[r2SCAN+rVV10] polar orthorhombic (Pca21) HfO2 with Sr on 3.12% of the cation sites and compensating vacancies on 1.56% of the O sites, (111) film at -2% biaxial strain, one quasi-random Hf31SrO63 cell: mean Bader charge of Sr = 1.58 e, mean Bader charge of Hf = 2.72 e, mean Bader charge of O = -1.36 e